Calculated properties

Within DFT-r2SCAN, gallium replacing aluminum (GaAl) in Y$_3$AlN (Pm$\bar{3}$m, cubic) (on 1 of 7 sublattice sites) is found to have an average DOS within approximately ±0.4 eV of the Fermi level of 0.380 states/eV per atom. Within rMS-RPBEl, the (101) surface of Mg5Pt3 (I4/mcm) (11.7 Å film) (remark: doubtful: it includes the strain energy of another functional's geometry) is found to have a surface energy σ of 1.10 J m⁻².